NH3 adsorbed on Ru(10-15) precovered with 1.2 chd per nm², 1.69 nm² cell, chd: 1,3-cyclohexadiene; optB88-vdW//rev-vdW-DF2 (remark: the same calculation in rev-vdW-DF2 missed its lab check on clean surfaces); adsorption energy ΔE$_{ads}$ (exothermic negative): -1.09 eV
ZrF$_4$ (amorphous), reaction ZrH* + 3 F* → Zr vacancy + ZrHF3(g) at a top Zr atom (originally bonded to 6 F), 1.39 nm² surface cell; RPBE//r²SCAN+rVV10 (remark: not checked against measurements; one site of one small amorphous model); energy to desorb the etch product: 1.77 eV
ligand-exchange intermediate for MoOCl$_3$(g) + Zn(C$_2$H$_5$)$_2$(g) → MoO(C$_2$H$_5$)Cl$_2$(g) + Zn(C$_2$H$_5$)Cl(g), doublet, with both the old and the new bonds, off the path; ωB97X-D3(BJ); relative entropy at 298 K and 1 bar (vs. separated reactants): -189.2 J/(mol K); Cl–Zn distance for the extra bond between the two reactants: 2.59 Å; Mayer bond order for the additional inter-reactant Cl-Zn bond: 0.29; Hirshfeld charge of the first reactant fragment: -0.16 e; integrated spin density on the atoms of reactant 1: 0.98
amorphous Si2N2O, reaction Si-N + CH3OH → Si-OCH3 + H-N of one molecule with one Si-N bond, lowest found in a search over such bonds; r²SCAN+rVV10 (remark: barely checked against measurements; a learned potential made the glass; probably about 0.2 eV too low, to judge by coupled cluster on molecules; the attacked bond doesn't fully break); energy of the activated complex relative to the free gas and the bare glass: 0.90 eV
non-centrosymmetric orthorhombic Pca21 ZrO$_2$ co-substituted with N on 1.56% of the anion positions and H on 1.56% of the anion positions, unclamped Zr$_{32}$O$_{62}$NH supercell, homogeneous polarization inversion via centrosymmetric Pbcm, O shifting across the cation planes; LDA (remark: not checked against measurements); ferroelectric switching energy barrier: 128.5 meV per formula unit; total energy change on polarization reversal with the dopant configuration frozen: 4.5 meV per formula unit; spontaneous polarization P$_s$ (half the switched charge along c): 65.9 μC/cm2
alpha-aluminum(III) oxide, pair made of Ga incorporated on the Al sublattice and Mg incorporated on the Al sublattice, charge +1, spin 1, about C1 symmetry, nucleus: O with 4 Al at 1.87 to 2.01 Å, 2.5 Å from the atom with the most spin; r²SCAN on HSE06 geometries; ¹⁷O quadrupolar coupling constant C$_Q$: -1.00 MHz; ∫(ρ↑ − ρ↓) dV over the atom's Voronoi cell: 0.138 electrons
hydroxylated α-cristobalite SiO$_2$(101) (single silanols, 4.9 OH/nm²), reaction O-GaMe2* + N2O → O-GaMe(OMe)* + N2 (oxidant's insertion; following O-H* + GaMe3 → O-GaMe2* + CH4; the grafted Ga is bonded to one O and one OH of the surface), 1.63 nm² supercell; r²SCAN+rVV10; TS bond length of the new Ga-O bond: 1.97 Å; TS bond length of the new C-O bond: 2.25 Å; TS bond length of the scissile Ga-C bond: 2.12 Å; TS bond length of the scissile O-N bond: 1.56 Å; transition-state ν$_{imag}$ (lower bound): 721 cm^-1
amorphous In-Ga-Zn-O (In:Ga:Zn = 3:2:1), In atom (bonded to 6 O at 2.06 to 2.21 Å), non-defective cell, melt-quench realization 7; LAK on r²SCAN geometries (remark: such values missed their lab check, which had only other elements; a learned potential made the glass); ¹¹⁵In quadrupole coupling C_Q (eQV_zz/h): 137 MHz
amorphous Ga-Zn oxide (Ga:Zn = 5:1), Ga atom (bonded to 4 O; to 5 O without the defect; 2.34 Å from the defect) at an O vacancy (charge +2; the missing O was bonded to 4 Ga; nearest metals Ga at 2.0 Å, Ga at 2.1 Å, Ga at 2.3 Å, Ga at 2.4 Å and Ga at 3.6 Å); HSE06 on r²SCAN geometries (remark: such values missed their lab check; a learned potential made the glass; the sign means little, as η is near 1); quadrupole interaction constant C_Q of the ⁷¹Ga nucleus: -9.5 MHz
amorphous In-Ga-Zn-O (In:Ga:Zn = 1:3:2), O atom (bonded to 2 Ga and 1 Zn; 2.93 Å from the defect) at interstitial H (charge +1; as a hydroxyl; nearest metals Ga at 2.4 Å, In at 2.6 Å, Ga at 2.7 Å, Zn at 2.9 Å and Ga at 3.2 Å); r2SCAN (remark: such values missed their lab check; a learned potential made the glass); electric quadrupole coupling constant C_Q of the O-17 nucleus: -4.50 MHz; EFG asymmetry parameter η: 0.74
a bilayer of α-In2Se3-type Al2Se3 (fourfold side up) on α-In2Se3-type Al2Se3 (fourfold side down) in AbBcA BaCcB stacking, sites lettered from the bottom, anions in capitals; optB86b-vdW (remark: not checked against measurements); theoretical band gap: 1.59 eV
reaction Ni(acac)2(g) + 3 O2(g) → Ni(s) + 10 CO(g) + 7 H2(g), acac: acetylacetonate; ωB97M(2) with measured sublimation enthalpies (remark: the same calculation in ωB97M-V missed its lab check); ΔH_298K for the reaction: -2.98 eV